Compound, Case, Method, Remark, Distance from Sn to its nearest atom [Å]
a-SiO₂ (1 OH : 6 Si) with a single Sn interstitial, "charge 0 e, most stable site in each amorphous cell, cell-averaged", r2SCAN meta-GGA, this method missed its lab check; the glass is a bond-switching model, 1.87